Simulation summary

| Formula | Space group | Case | Functional | Remark | ΔE_sub [eV] |
|---|---|---|---|---|---|
| K₂LiScCl₆ | No. 87 | Ba_K, 1 out of 10 | PET-OMat-S+D3(BJ) (machine-learned potential) | - | -1.59 |
| Mo₃VS₄Se₄ | No. 44 | W_Mo (next to 4 S and 2 Se), 1 out of 6 | MACE-MPA-0 (machine-learned potential) | doubtful: it includes the strain energy of another functional's geometry | 0.25 |
| calcium monophosphide | No. 189 | Pb_P (site 1 of 2), 1 out of 18 | optB86b-vdW | doubtful: it includes the strain energy of another functional's geometry | 2.64 |
| Ruddlesden-Popper Ba₂ZrO₄ | No. 139 | Ag_Zr, 1 out of 5 | r2SCAN+rVV10 | - | 11.81 |
| CaLaZnIn | No. 216 | Ga_In, 1 out of 8 | HSE06 | - | 0.02 |
| Ca₂Pd₂Si | No. 43 | Hf_Ca, 1 out of 12 | SevenNet-0 (machine-learned potential) | - | 0.95 |
| Sc₄AsSb₃ | No. 65 | Se_Sb (site 2 of 2), 1 out of 12 | r²SCAN | - | -1.71 |
| La7Bi2SbN2 | I4/mmm | As substituting for Bi, 1 in 4 | PET-OMat-S (machine-learned potential) | - | -0.28 |
| L12 TiPt₃ | - | Co_Ti, 1 out of 8 | r²SCAN | doubtful | 2.51 |
| Ge3P4 | P-43m | Si substituting for Ge, 1 in 24 | vdW-DF-C09 | doubtful: it includes the strain energy of another functional's geometry | -0.38 |
| 2H-tin(IV) sulfide | - | Li_Sn, 1 out of 9 | r2SCAN+D3(BJ) | - | 2.67 |
| In₂GaP₂As | No. 164 | Se_As, 1 out of 4 | PBEsol | - | -1.03 |
| scandium orthovanadate | No. 15 | Ir_V, 1 out of 4 | PBEsol | doubtful: it relaxed to a cell whose proportions differ from the given one's by over 8% | 7.22 |
| alpha-ferrous molybdate | - | Co_Fe (site 1 of 2), 1 out of 4 | PBEsol | - | 0.55 |
| WSnS₄ | - | Al_Sn in a sheet, 1 out of 6 | PBEsol | - | -1.01 |
| YCuS₂ | No. 62 | Se_S (4-fold site), 1 out of 16 | MACE-MPA-0 (machine-learned potential) | - | 0.41 |